Computed values

With LAK, we obtain for SnPt2Mg4Ge (P-6m2, #187) (remark: doubtful: it includes the strain energy of another functional's geometry) an E_f of -0.54 eV/atom.

With HSE, we obtain for Mn2SrH6 (P6/mmm, #191) an E_f of -0.24 eV/atom.

Calculations on C3Si2 (I41/amd, #141) with GGA-PBEsol yield an E_f of 0.60 eV/atom.

With rMS-RPBEl, we obtain for Ga5N3As2 (R3m) (remark: doubtful: it includes the strain energy of another functional's geometry) an E_f of -0.01 eV/atom.